## (001) MnMgF4 surface [C2/c, No. 15], 3.6 Å slab
GGA-PBEsol results
calculated Eg: 2.88 eV

## NbNi2Al [P63/mmc], Ga substituting for Al, 1 in 8
r²SCAN results
substitution energy E_sub: 0.28 eV

## MnAl3, (100) film, about 9 Å thick, with Ga for the outermost Al
PBEsol+DMFT results
maximum PM-phase persistent d-shell moment: 3.019 Bohr magnetons
largest equal-time local magnetic moment of any d shell: 3.264 Bohr magnetons

## (11-20) SnAuNiSb surface [P3m1, No. 156], 10.3 Å slab
HISS+SOC results
remark: doubtful: it includes the strain energy of another functional's geometry
surface energy per unit area: 0.87 J m⁻²